Simulation summary

## orthorhombic antipolar ZrO2 (space group No. 61, Pbca) containing indium on 12.5% and tantalum on 12.5% of its cation sites, stress-free, one quasi-random Zr24In4Ta4O64 cell
r2SCAN+rVV10 results
effective number of nearest neighbors of In: 6.8
average length of bonds to In: 2.205 Å
effective number of nearest neighbors of Zr: 6.8
average length of bonds to Zr: 2.147 Å
effective number of nearest neighbors of Ta: 6.7
average length of bonds to Ta: 2.048 Å